{"compound": "Mg2HgZnSe3S", "space_group": "Cm", "method": "r2SCAN meta-GGA", "electron band mass [m0]": 0.17}
{"compound": "Ge₄Se₃Te", "space_group": "No. 6", "method": "rSCAN", "electron band mass [m0]": 0.28}
{"compound": "MgBeSi2As4", "space_group": "I-4", "system": "-1% biaxial strain in the (001) plane", "method": "LAK", "remark": "doubtful", "electron band mass [m0]": 0.37}
{"compound": "BeCdSi₂As₄", "space_group": "No. 82", "method": "DFT (PBEsol)", "remark": "doubtful", "electron band mass [m0]": 0.24}
{"compound": "Ga₂Al₂PAs₃", "space_group": "No. 156", "system": "under uniaxial strain of -1% in the [0001] direction", "method": "r2SCAN meta-GGA", "remark": "doubtful", "electron band mass [m0]": 0.16}
{"compound": "CdGa₄Se₇", "space_group": "No. 15", "method": "r2SCAN meta-GGA", "electron band mass [m0]": 0.11}
{"compound": "SrAl₂O₄", "space_group": "No. 11", "method": "r2SCAN meta-GGA", "electron band mass [m0]": 1.19}
{"compound": "MgCd₃TeSe₃", "space_group": "No. 8", "method": "r2SCAN meta-GGA", "electron band mass [m0]": 0.13}
{"compound": "Ga5AlP2As4", "space_group": "Pmm2", "system": "+5.4% shear strain between [010] and [001]", "method": "r2SCAN meta-GGA", "electron band mass [m0]": 0.18}
{"compound": "CsSnF₃", "space_group": "No. 161", "system": "lattice parameters set to CsPbF₃ values", "method": "r2SCAN meta-GGA", "electron band mass [m0]": 0.90}
{"compound": "C₁₂H₁₂N₂S₂", "space_group": "No. 2", "method": "DFT-LDA", "electron band mass [m0]": 1.36}
{"compound": "SnO₂", "space_group": "No. 61", "expt.": "SnO2 (P42/mnm): electron mass = 0.3 m_e (density-of-states)", "method": "DFT (PBEsol)", "electron band mass [m0]": 0.18}
{"compound": "C10H18", "space_group": "P21/c", "system": "at 2 GPa", "method": "rVV10", "electron band mass [m0]": 1.51}
{"compound": "tellurobismuthite (Bi₂Te₃)", "system": "+2.4% axial strain along [0001] at fixed cross-section", "expt.": "unstrained Bi2Te3 (tetradymite, R-3m): electron mass = 0.58 m_e (density-of-states)", "method": "r2SCAN+D3(BJ)", "electron band mass [m0]": 0.13}
{"compound": "C6H3Cl2NO2", "space_group": "P21/m", "system": "at 6 GPa", "method": "rVV10", "remark": "doubtful: two programs disagree under rVV10", "electron band mass [m0]": 2.21}
{"compound": "Tl₂TaSBr₅", "space_group": "No. 107", "method": "HSE06 hybrid DFT", "electron band mass [m0]": 1.13}
{"compound": "HfSnS₄", "space_group": "No. 164", "method": "rev-vdW-DF2", "electron band mass [m0]": 0.52}
{"compound": "MgCl₂", "system": "isolated sheet, +0.5% in-plane biaxial strain", "method": "TASK", "remark": "doubtful: the result may have an error that comes from the set-up or the analysis", "electron band mass [m0]": 0.70}
{"compound": "Cu2ScInO4", "space_group": "R-3m", "method": "HSE06 hybrid DFT", "electron band mass [m0]": 0.61}
{"compound": "BeSc₂SiN₄", "space_group": "No. 121", "system": "lattice parameters set to BeAl₂SiN₄ values", "method": "mBJ", "electron band mass [m0]": 0.53}
{"compound": "MgHgZn₂TeSe₃", "space_group": "No. 8", "method": "HSE06 hybrid DFT", "electron band mass [m0]": 0.13}
{"compound": "SnGeO₄", "space_group": "No. 65", "system": "ε_biax = -1.2% in the (100) plane", "method": "vdW-DF-C09", "electron band mass [m0]": 0.19}
{"compound": "In₃Ga₂AlP₆", "space_group": "No. 6", "system": "pressure: 1.5 GPa", "method": "GLLB-SC", "electron band mass [m0]": 0.16}
{"compound": "anti-K2NiF4-type Sr₄Sb₂O", "method": "DFT (PBEsol)", "electron band mass [m0]": 0.20}
{"compound": "Ga₆PAs₅", "space_group": "No. 5", "system": "under uniaxial strain of +2% in the [100] direction", "method": "r2SCAN meta-GGA", "electron band mass [m0]": 0.06}
{"compound": "MgGeS₃", "space_group": "No. 15", "method": "r2SCAN meta-GGA", "electron band mass [m0]": 0.39}
{"compound": "Cs2ZnCdAs2", "space_group": "P-4m2", "method": "r2SCAN meta-GGA", "remark": "doubtful: the gap is so narrow that the bands may be inverted", "electron band mass [m0]": 0.20}
{"compound": "HfSSe", "space_group": "No. 186", "method": "r2SCAN+rVV10", "electron band mass [m0]": 0.59}
{"compound": "AgZnPO₄", "space_group": "No. 82", "method": "PBEsol+D3(BJ)", "electron band mass [m0]": 0.50}
{"compound": "ZrSnPtS₆", "space_group": "No. 156", "system": "ε_biax = +0.5% in the (0001) plane", "method": "rev-vdW-DF2", "electron band mass [m0]": 0.54}
{"compound": "SiO₂", "space_group": "No. 180", "expt.": "SiO2 (amorphous): electron mass = 0.5 m_e (film, tunnelling effective mass, thermally grown thin oxide, Fowler-Nordheim tunnelling)", "method": "DFT (PBEsol)", "electron band mass [m0]": 0.52}
{"compound": "SnZrO3", "space_group": "Amm2", "system": "+0.5% biaxial strain in the (010) plane", "method": "LMBJ", "electron band mass [m0]": 0.43}